ordered Mg0.5Zn0.5Au in P4/mmm, #123 by TM -> DOS near E_F (about ±0.2 eV) 0.248 states/eV per atom
Mn2SiSe4 in Cmmm, #65 by PBEsol -> DOS near E_F (about ±0.2 eV) 0.322 states/eV per atom, Voigt–Reuss–Hill shear modulus 33.71 GPa, VRH-averaged elastic modulus E 83.61 GPa, maximum spin magnetic moment on a single atom 3.907 μ_B, Poisson's ratio ν_H in the Hill approximation 0.240, longitudinal wave speed c_L in a polycrystal 4.260 km/s
LuTiGe4 in Amm2, #38 by PBEsol (remark: doubtful: it relaxed to a cell whose proportions differ from the given one's by over 8%) -> DOS near E_F (about ±0.2 eV) 0.335 states/eV per atom, Voigt–Reuss–Hill shear modulus 68.81 GPa, VRH-averaged elastic modulus E 167.5 GPa, Poisson's ratio ν_H in the Hill approximation 0.217, longitudinal wave speed c_L in a polycrystal 4.832 km/s, polycrystalline shear wave velocity 2.905 km/s
TaMo5 in P2/m, #10, +2% uniaxial strain along [100], other dimensions held by r2SCAN -> DOS near E_F (about ±0.2 eV) 0.483 states/eV per atom, strain energy 7.733 meV atom⁻¹, uniaxial stress σ (positive in tension) 7.640 GPa
WRu2Zn in Fm-3m, #225, at 7.5 GPa by PBEsol -> DOS near E_F (about ±0.2 eV) 0.153 states/eV per atom, mean carrier speed at the Fermi energy 5.352 10⁵ m/s
Hf3ZrN4 in Pmm2 by HSE06 -> DOS near E_F (about ±0.2 eV) 0.183 states/eV per atom
B3AlP2Sb2 in P3m1 by r2SCAN -> DOS near E_F (about ±0.2 eV) 0.193 states/eV per atom
LaPd2Ga in R-3m by PBEsol -> DOS near E_F (about ±0.2 eV) 0.520 states/eV per atom, mean carrier speed at the Fermi energy 5.515 10⁵ m/s, Voigt–Reuss–Hill shear modulus 31.65 GPa, VRH-averaged elastic modulus E 85.43 GPa, elastic stiffness coefficient c11 159.6 GPa, elastic stiffness coefficient c12 79.66 GPa
ZrV2B6 in P6/mmm, #191 by rMGGAC (remark: doubtful: the run may have ended in a false, metastable or unconverged electronic or spin state) -> DOS near E_F (about ±0.2 eV) 0.497 states/eV per atom
B1 ZrN, -1.6% biaxial strain in the (110) plane by HSE06 -> DOS near E_F (about ±0.2 eV) 0.279 states/eV per atom, mean carrier speed at the Fermi energy 11.73 10⁵ m/s
WAl5 in R32, #155, +1.2% uniaxial strain along [1-100] by HSE06 -> DOS near E_F (about ±0.2 eV) 0.254 states/eV per atom, strain energy 1.300 meV atom⁻¹, uniaxial stress σ (positive in tension) 2.190 GPa
cubic perovskite BaMoO3 in Pm-3m, -2% uniaxial strain along [111] by HSE12s+SOC -> DOS near E_F (about ±0.2 eV) 0.322 states/eV per atom, strain energy 3.324 meV atom⁻¹, uniaxial stress σ (positive in tension) -4.449 GPa
ordered Hf0.5Ti0.5Se2 in P2/m, #10, at 1 GPa by optB88-vdW -> DOS near E_F (about ±0.2 eV) 0.222 states/eV per atom
L21 MnFe2Si, -0.8% biaxial strain in the (110) plane by WC -> DOS near E_F (about ±0.2 eV) 0.985 states/eV per atom, mean carrier speed at the Fermi energy 1.331 10⁵ m/s, spin polarization around the Fermi energy 98.06 %, maximum spin magnetic moment on a single atom 2.305 μ_B
HfCdZn in P4/nmm, #129 by PBEsol -> DOS near E_F (about ±0.2 eV) 0.484 states/eV per atom, Voigt–Reuss–Hill shear modulus 41.64 GPa, VRH-averaged elastic modulus E 108.7 GPa, elastic stiffness coefficient c11 155.1 GPa, elastic stiffness coefficient c12 56.03 GPa, elastic stiffness coefficient c13 72.67 GPa
PdZn in P213, #198 by HSE06 -> DOS near E_F (about ±0.2 eV) 0.326 states/eV per atom